DFT results

At the PBEsol level, La_Nd in α-NdB3O6 (1 in 4) shows a net spin moment of the cell of 9 μB and a largest spin moment on one atom of 2.895 μB.
According to r2SCAN, Bi_Sb in La3Mn2Sb3O14 (R-3m) (1 in 6) has a net spin moment of the cell of 18 μB and a largest spin moment on one atom of 4.389 μB.
According to HSE06, a neutral Na vacancy in NaGdS2 (R-3m) (28-atom cell) has a net spin moment of the cell of 48 μB and a largest spin moment on one atom of 6.866 μB.
According to rSCAN, S_I in CsH2I (Pmmn) (1 in 8) has a net spin moment of the cell of 1 μB and a largest spin moment on one atom of 0.518 μB.
According to PBEsol, Ti substituting for Bi in LaBiAl2O6 (R3) (1 in 4) has a net spin moment of the cell of 1 μB and a largest spin moment on one atom of 0.721 μB.
At the r2SCAN level, neutral V_Tl (site 2 of 2) in RbLaTl2I6 (R3) (30-atom cell) shows a net spin moment of the cell of 1 μB and a largest spin moment on one atom of 0.095 μB.
According to MS0, Al substituting for Se (site 2 of 2) in SeO2 (Pmc21) (1 in 8) has a net spin moment of the cell of 0.999 μB and a largest spin moment on one atom of 0.680 μB.
At the r2SCAN+D3(BJ) level, N_O (next to 1 V) in TaV3O10 (P-4m2) (10% N) shows a net spin moment of the cell of 1 μB and a largest spin moment on one atom of 0.579 μB.
At the PBEsol level, As substituting for Pb (site 1 of 2) in Pb3O4 (Pbam) (1 in 12) (remark: doubtful) shows a net spin moment of the cell of 0.333 μB and a largest spin moment on one atom of 0.058 μB.
At the PBEsol level, Cl substituting for O (site 2 of 6) in Ca4LaB3O10 (Cm) (1 in 20) shows a net spin moment of the cell of 1 μB and a largest spin moment on one atom of 0.108 μB.
At the PBEsol level, Si_N in CuNO3 (R-3c) (1 in 8) shows a net spin moment of the cell of 0.996 μB and a largest spin moment on one atom of 0.133 μB.
According to r2SCAN+rVV10, F substituting for O (site 2 of 3) in CsTaP2O8 (C2/m) (1 in 24) has a net spin moment of the cell of 1 μB and a largest spin moment on one atom of 0.203 μB.